Calculated properties

r²SCAN+rVV10 gives C10H9F3N2O in P2_1, no. 4 a N 2p orbital occupancy per atom of 3.5, a barycentre of the filled part of the N 2p band referenced to the valence band edge Ev of -4.87 eV, a F 2p orbital occupancy per atom of 5.1 and a barycentre of the filled part of the F 2p band referenced to the valence band edge Ev of -6.65 eV.

r2SCAN predicts that AuCu6Ge2 in Immm, no. 71 has a Ge 4p orbital occupancy per atom of 3.2 and a DOS-weighted average of E − EF over occupied Ge 4p states of -4.29 eV.

r2SCAN gives Pt8YLa3 in R3m, no. 160 a Pt 5d orbital occupancy per atom of 8.9 and a DOS-weighted average of E − EF over occupied Pt 5d states of -3.58 eV.

r²SCAN+rVV10 gives ordered SnTe0.5Se1.5 in Pm, no. 6 a Sn 5s orbital occupancy per atom of 1.3, a barycentre of the filled part of the Sn 5s band referenced to the valence band edge Ev of -7.78 eV, a Sn 5p orbital occupancy per atom of 2.1, a Te 5s orbital occupancy per atom of 1.8, a barycentre of the filled part of the Te 5s band referenced to the valence band edge Ev of -10.62 eV and a Te 5p orbital occupancy per atom of 4.2.

r²SCAN+rVV10 predicts that C6H3KN8O9 in P-1 has a K 3p orbital occupancy per atom of 6.0, a barycentre of the filled part of the K 3p band referenced to the valence band edge Ev of -10.71 eV, a C 2p orbital occupancy per atom of 2.4, a barycentre of the filled part of the C 2p band referenced to the valence band edge Ev of -5.20 eV, an O 2p orbital occupancy per atom of 4.4 and a barycentre of the filled part of the O 2p band referenced to the valence band edge Ev of -3.25 eV.

r2SCAN gives Al2W3V3 in R32, no. 155 a V 3d orbital occupancy per atom of 3.9, a DOS-weighted average of E − EF over occupied V 3d states of -1.57 eV, a W 5d orbital occupancy per atom of 5.1, a DOS-weighted average of E − EF over occupied W 5d states of -2.24 eV, an Al 3p orbital occupancy per atom of 2.5 and a DOS-weighted average of E − EF over occupied Al 3p states of -2.95 eV.

r2SCAN gives CuPd6Mo in P4/mmm, no. 123 a Mo 4d orbital occupancy per atom of 5.0, a DOS-weighted average of E − EF over occupied Mo 4d states of -3.18 eV, a Pd 4d orbital occupancy per atom of 9.3, a DOS-weighted average of E − EF over occupied Pd 4d states of -3.03 eV, a Cu 3d orbital occupancy per atom of 9.8 and a DOS-weighted average of E − EF over occupied Cu 3d states of -1.89 eV.

r2SCAN gives CoNi9Zn2 in P4/mmm a Co 3d orbital occupancy per atom of 7.6, a DOS-weighted average of E − EF over occupied Co 3d states of -3.34 eV, a Ni 3d orbital occupancy per atom of 8.9, a DOS-weighted average of E − EF over occupied Ni 3d states of -2.09 eV, a Zn 3d orbital occupancy per atom of 10 and a DOS-weighted average of E − EF over occupied Zn 3d states of -7.29 eV.

r2SCAN predicts that Cs2AlN5O15 in P3_121, no. 152 has a Cs 5p orbital occupancy per atom of 6.0, a barycentre of the filled part of the Cs 5p band referenced to the valence band edge Ev of -5.40 eV, an Al 3p orbital occupancy per atom of 0.8, a barycentre of the filled part of the Al 3p band referenced to the valence band edge Ev of -7.60 eV, a N 2p orbital occupancy per atom of 1.8 and a barycentre of the filled part of the N 2p band referenced to the valence band edge Ev of -7.74 eV.

r2SCAN predicts that AgCo2La4 in Cmcm, no. 63 has an Ag 4d orbital occupancy per atom of 9.8 and a DOS-weighted average of E − EF over occupied Ag 4d states of -5.11 eV.

r²SCAN+rVV10 gives Mo3VSe8 in P-6m2, no. 187 a V 3d orbital occupancy per atom of 3.8, a DOS-weighted average of E − EF over occupied V 3d states of -2.49 eV, a Mo 4d orbital occupancy per atom of 5.2, a DOS-weighted average of E − EF over occupied Mo 4d states of -2.99 eV, a Se 4p orbital occupancy per atom of 4.2 and a DOS-weighted average of E − EF over occupied Se 4p states of -3.48 eV.

r2SCAN predicts that CeLiClF4 in C2/m, no. 12 has a F 2p orbital occupancy per atom of 5.5 and a barycentre of the filled part of the F 2p band referenced to the valence band edge Ev of -3.08 eV.

r2SCAN predicts that Ba6Ir2Ag in P-31m has a Ba 5p orbital occupancy per atom of 6.0, a DOS-weighted average of E − EF over occupied Ba 5p states of -13.93 eV, an Ir 5d orbital occupancy per atom of 8.9, a DOS-weighted average of E − EF over occupied Ir 5d states of -1.71 eV, an Ag 4d orbital occupancy per atom of 9.9 and a DOS-weighted average of E − EF over occupied Ag 4d states of -4.77 eV.

r2SCAN gives La2AuO4 in Cmce a La 5d orbital occupancy per atom of 1.2, a DOS-weighted average of E − EF over occupied La 5d states of -3.41 eV, a La 4f orbital occupancy per atom of 0.2, a DOS-weighted average of E − EF over occupied La 4f states of -2.51 eV, an Au 5d orbital occupancy per atom of 9.2 and a DOS-weighted average of E − EF over occupied Au 5d states of -4.32 eV.

r2SCAN predicts that AmBiSr2O6 in P2_1/c, no. 14 has an Am 5f orbital occupancy per atom of 5.9, a barycentre of the filled part of the Am 5f band referenced to the valence band edge Ev of -1.33 eV, an O 2p orbital occupancy per atom of 4.9 and a barycentre of the filled part of the O 2p band referenced to the valence band edge Ev of -2.67 eV.

r2SCAN gives NaBi3O4Cl2 in Amm2 a Cl 3p orbital occupancy per atom of 5.6 and a barycentre of the filled part of the Cl 3p band referenced to the valence band edge Ev of -1.56 eV.